Computed values

1. Cs2GeBr6 (space group Fm-3m), (110) slab, 15.1 Å thin film: HSE06 hybrid DFT computed lowest direct bandgap 2.232 eV
2. Ba3Zn3Ga (space group P-1), Zr substituting for Ba (7-fold site), 1 in 12: r2SCAN+SOC density of electronic states g(E) within roughly 0.4 eV on either side of the Fermi level 0.749 states/eV per atom
3. Co5Ir (space group P-62m), (10-10) slab, 15.1 Å thin film: DFT (PBEsol) ⟨d_NN⟩ 2.442 Å, distance between the top and bottom atomic planes of the slab 13.65 Å, minimum nearest-neighbour distance 2.342 Å
4. TiCl2 (space group Fmm2), sheet, 2 monolayers: HSE06+D3 ⟨d_NN⟩ 2.437 Å, vertical distance between the top and bottom atoms 9.624 Å, average spacing between neighboring layers 6.472 Å
5. CuLa3 (space group Pnma), substitutional Co on the Cu site (CoCu), dopant: Co, 12.5%: DFT (PBEsol) density of electronic states g(E) within roughly 0.4 eV on either side of the Fermi level 1.292 states/eV per atom
6. TiNiSi-type AlPdY: TM density of electronic states g(E) within roughly 0.4 eV on either side of the Fermi level 0.523 states/eV per atom
7. NiAgSO4F (space group P-1), neutral Ni on the S site (NiS), 32-atom supercell: r2SCAN meta-GGA largest on-site spin moment 1.753 μB
8. AgAuPdLa (space group R3m), (11-20) slab, 9.2 Å thin film: r2SCAN meta-GGA ⟨d_NN⟩ 2.806 Å, distance between the top and bottom atomic planes of the slab 7.112 Å, minimum nearest-neighbour distance 2.676 Å
9. Co8N (space group Fm-3m), substitutional O on the N site (ON), 1 out of 4: r2SCAN+rVV10 (remark: doubtful: it includes the strain energy of another functional's geometry) substitutional energy -1.18 eV
10. Al7Au16Ge (space group P4/mmm), far configuration: PET-OMAD-S (machine-learned potential) defect–defect interaction energy (negative if attractive) -0.019 eV
11. NiCoSi4 (space group Pmmn), substitutional Pd on the Co site (PdCo), 1 out of 4: DFT (PBEsol) (remark: doubtful) substitutional energy 1.12 eV
12. Sn2Ir (space group Fm-3m), substitutional Ge on the Sn site (GeSn), dopant: Ge, 12.5%: rSCAN density of electronic states g(E) within roughly 0.4 eV on either side of the Fermi level 0.424 states/eV per atom
13. Sn2SiTe3S (space group Cm): DFT (PBEsol) V/N 32.6 A^3/atom
14. MnB (space group I41/amd), Ni substituting for Mn, 1 in 16: r2SCAN meta-GGA a-axis lattice constant 2.962 Å, c lattice constant 15.25 Å, mean distance between the dopant and its 7 nearest neighbours 2.188 Å, per-atom volume change ΔV/V_0 -0.418 %
15. RhZnMgO4 (space group Imma): optB86b-vdW density of electronic states g(E) within roughly 0.4 eV on either side of the Fermi level 0.552 states/eV per atom, spin polarization near the Fermi level -24.92 %, largest on-site spin moment 0.429 μB
16. MoP (space group P-6m2): r2SCAN meta-GGA density of electronic states g(E) within roughly 0.4 eV on either side of the Fermi level 0.382 states/eV per atom
17. ordered Cd0.5Hg0.5S0.25Te0.75 (space group Cm): PET-OMAD-S (machine-learned potential) shear modulus (VRH average) 13.31 GPa, E_VRH 36.21 GPa, Poisson's ratio from the Hill-averaged bulk and shear moduli 0.361
18. CoTaTe5 (space group Cmcm): rVV10 V/N 27.2 A^3/atom
19. Sc4TiO4Se4 (space group C2/m), (100) surface, 6.6 Å film: r2SCAN meta-GGA ⟨d_NN⟩ 2.223 Å, distance between the top and bottom atomic planes of the slab 5.284 Å, minimum nearest-neighbour distance 1.938 Å
20. delta-MoN (space group P6_3mc), substitutional Al on the Mo site (AlMo) (site 1 of 2), 1 out of 16: DFT (PBEsol) density of electronic states g(E) within roughly 0.4 eV on either side of the Fermi level 0.443 states/eV per atom
21. Al3InBAs5 (space group R3m), (11-20) slab, 7.9 Å thin film: r2SCAN meta-GGA surface energy γ 0.56 J m⁻²
22. MgPt3 (space group Pm-3m), neutral Mg vacancy, 32-atom cell, Pt-rich: r2SCAN meta-GGA defect formation energy 0.71 eV
23. Mn3NbTi2 (space group P4/mmm): PET-OMat-S (machine-learned potential) V/N 13.7 A^3/atom
24. Mo5W4Ta (space group P4/mmm): PET-MAD-S 1.6 (machine-learned potential) (remark: without LO-TO splitting) highest-frequency Γ mode without LO–TO splitting 240 cm^-1